First-principles data

- La3YAl4O12 in Im-3m, No. 229: PBE formation enthalpy -3.2 eV atom⁻¹
- Mg3Zn4O7 in R3m, No. 160: HSE06@PBE theoretical widest gap in the density of states around EF 2.925 eV, theoretical energy of the lowest unoccupied state relative to the highest occupied state 2.925 eV
- CdHgSTe(11-20) slab in R3m, No. 160, slab thickness = 6.5 Å: r2SCAN surface energy γ 0.2 J/m2
- Pb2ZrTiO6 (PZT 50/50) in Pm, No. 6, neutral V_O defect (next to 2 Zr), 30-atom cell, μi = μi(pure element): PBEsol defect formation enthalpy ΔHf 5.2 eV
- CuPt-ordered In0.5Ga0.5As(11-20) slab in R3m, No. 160, slab thickness = 8.4 Å: PBE+D3 (remark: doubtful: it includes the strain energy of another functional's geometry) surface energy γ 0.6 J/m2
- GeSi2N4(0 1 0) slab in P21/m, No. 11, slab thickness = 4.4 Å: PBEsol ionization potential (IP) 5.9 eV
- ordered MgI1.25Br0.75 in Cm, No. 8, two-dimensional (2D) nanosheet, 2-layer-thick film: r2SCAN+D3(BJ) average nearest-neighbor distance 2.780 angstrom, thickness excluding van der Waals radii 10.24 angstrom, mean interlayer distance 6.784 angstrom
- Hf2Zr2CN3 in P-6m2, No. 187: PBE density of states within about 0.4 eV of the Fermi energy 0.257 states/eV per atom
- Ge2SiC in P-4m2, No. 115: AM05 density of states within about 0.4 eV of the Fermi energy 0.078 states/eV per atom
- MnFe2(0001) slab in P-3m1, No. 164, slab thickness = 11.9 Å: PBEsol (remark: doubtful) surface energy γ 3.0 J/m2
- MoPt2-type VPt2 in Immm, (010) surface, 9.4 Å film: PBEsol WF 4.9 eV
- Cs2NiO2 in I4/mmm, No. 139, neutral V_Cs defect, supercell of 25 atoms: PBEsol mean radial displacement of the defect's first coordination shell (positive outward) 0.252 angstrom, max. displacement of host atoms 0.282 angstrom
- ordered Mg0.5Zn0.5O in Cm, No. 8, Fe_Zn defect (site 2 of 4), x_Fe = 25%: PBE (remark: doubtful) lattice parameter a 21.69 angstrom
- WMoIrCo5 in Amm2, No. 38: PET-OMat-S (machine-learned potential) volume per atom 12 Å³/atom
- Sn3PbGe4Si4 in Cm, No. 8: MACE-MPA-0 (machine-learned potential) compression modulus 59 GPa
- SnSiGe2 in P3m1, (11-20) surface, 8.2 Å film, hydrogen-capped: WC ionization potential (IP) 4.6 eV